DFT results

HfZn$_2$Ga$_2$(110) surface (Cmcm, orthorhombic) (7.6 Å thick film) was studied in PBEsol (remark: doubtful), where its density of electronic states g(E) within roughly 0.2 eV on either side of the Fermi level equals 0.346 states/eV per atom.
W$_3$Al$_8$(100) surface (C2/m, monoclinic) (13.4 Å thick film) was studied in HSE06, where its density of electronic states g(E) within roughly 0.2 eV on either side of the Fermi level equals 0.332 states/eV per atom.
Within r2SCAN, V$_4$AuCuC$_2$(11-20) surface (P-6m2, hexagonal) (4.3 Å thick film) is found to have a density of electronic states g(E) within roughly 0.2 eV on either side of the Fermi level of 0.614 states/eV per atom.
GaAl$_2$PAs$_2$ (Immm, orthorhombic) was studied in v2-sregTM, where its density of electronic states g(E) within roughly 0.2 eV on either side of the Fermi level equals 0.399 states/eV per atom.